Computed values

According to r2SCAN+rVV10, Al$_{4}$ZnS$_{7}$ in Pmn2$_{1}$ has a formation energy of -1.13 eV atom⁻¹.

According to r2SCAN, against HSE06's band edges, a Mg substitutional on In (Mg$_\text{In}$) in In$_{4}$GeS$_{4}$ in Pa$\bar{3}$ has a depth of the donor charge transition level from the CBM of 1.12 eV, an acceptor ionisation energy (E$_{A}$ − E$_{V}$) of 0.89 eV, a distance of the deepest charge transition level from the closer band edge of 0.89 eV, a defect-related photoluminescence (PL) peak energy of 0.64 eV and a defect capture barrier E$_{b}$ (classical) of 0.17 eV.

At the r²SCAN level, IrNiMg$_{2}$O$_{6}$ in R3 shows a formation energy of -1.73 eV atom⁻¹.

According to r²SCAN, ZrNiAl-type RuHfP has a G of 100 GPa and a Young's modulus E of 262 GPa.

According to py-sc-fermi, on r2SCAN's energies with HSE06's band edges, CaSnO3 in Cmcm has a base-10 logarithm of the conduction-band electron concentration (cm⁻³) at T = 300 K of 15.8, a depth of E$_{F}$ below the CBM at 300 K of 0.17 eV and a base-10 logarithm of the donor concentration in solid solution (atoms/cm³) of 16.5.

At the r2SCAN+rVV10 level, the (102) surface plane of MnTl$_{2}$Cl$_{4}$ in P2$_{1}$/m shows a γ$_{surf}$ of 0.23 J/m2.

At the HSE level, AgPtPS2 in P21/c shows an average volume per atom of 20.9 Å^3/atom.

At the r²SCAN level, NbFeSi2 in Pbam shows a total magnetic moment per atom of 0.00 μ_B/atom.